Simulation summary

HSE predicts that Ge in place of Al or In at the interface of In0.5Al0.5As on InP(001) (1.43×10¹⁴ per cm²) has an E$_{seg}$ (relative to bulk InP) of -0.13 eV, an E$_{seg}$ (relative to bulk In$_{0.5}$Al$_{0.5}$As) of 0.00 eV and an impurity transfer energy from bulk InP to bulk In$_{0.5}$Al$_{0.5}$As of -0.13 eV.
r²SCAN gives H as an interstitial at the interface of WSi2(110) on Si(111) (1.95×10¹⁴ per cm²) (remark: another sort of site lies lower; a nearly equal site gives another shift; the contact is strongly strained; a lone dopant may differ; an idealized interface; this method failed its lab check) an energy change on moving the impurity from bulk silicon to the interface of -1.19 eV, an E$_{seg}$ (relative to bulk WSi$_{2}$) of -1.20 eV and a solute partitioning energy from silicon into WSi$_{2}$ of 0.01 eV.
r²SCAN gives C in place of As at the interface of Al0.5Ga0.5As on GaAs(001) (1.56×10¹⁴ per cm²) an E$_{seg}$ (relative to bulk GaAs) of -0.22 eV, an E$_{seg}$ (relative to bulk Al$_{0.5}$Ga$_{0.5}$As) of -0.07 eV and an impurity transfer energy from bulk GaAs to bulk Al$_{0.5}$Ga$_{0.5}$As of -0.15 eV.
r²SCAN predicts that substitutional As on the Ge or Si site at the SiO$_{2}$/Si$_{0.5}$Ge$_{0.5}$(001) heterointerface (1.62 × 10¹⁴ atoms per square centimeter) (remark: an idealized interface; this method failed its lab check) has an E$_{seg}$ (relative to bulk Si$_{0.5}$Ge$_{0.5}$) of -0.05 eV.
HSE predicts that lithium interstitial defect at the interface of SiO$_{2}$ with silicon (001), graded model (1.69 × 10¹⁴ atoms per square centimeter) (remark: a lone dopant may differ; an idealized interface; this method failed its lab check) has an energy change on moving the impurity from bulk silicon to the interface of -1.04 eV.
r²SCAN gives As_Ge substitutional impurity at the NiGe(212)∥Ge(001) interface (1.55 × 10¹⁴ atoms per square centimeter) (remark: the contact is strongly strained; the reference site may not be converged; an idealized interface; this method failed its lab check) an energy change on moving the impurity from bulk germanium to the interface of -0.89 eV, an E$_{seg}$ (relative to bulk NiGe) of -0.25 eV and a solute partitioning energy from germanium into NiGe of -0.64 eV.
r²SCAN gives the Si$_{0.5}$Ge$_{0.5}$/Ge(001) heterojunction with Cu incorporated interstitially at the interface (0.78 × 10¹⁴ atoms per square centimeter) (remark: another sort of site lies lower; the alloy is an ordered stand-in) an energy change on moving the impurity from bulk germanium to the interface of -0.34 eV and an E$_{seg}$ (relative to bulk Si$_{0.5}$Ge$_{0.5}$) of 0.02 eV.
r²SCAN predicts that substitutional B on the Al or Ga site at the Al$_{0.25}$Ga$_{0.75}$N/GaN(0001) heterointerface (2.85 × 10¹⁴ atoms per square centimeter) has an E$_{seg}$ (relative to bulk GaN) of -0.07 eV, an E$_{seg}$ (relative to bulk Al$_{0.25}$Ga$_{0.75}$N) of 0.05 eV, an impurity transfer energy from bulk GaN to bulk Al$_{0.25}$Ga$_{0.75}$N of -0.12 eV and a shift of the VBO and CBO (Al$_{0.25}$Ga$_{0.75}$N − GaN) of -0.02 eV.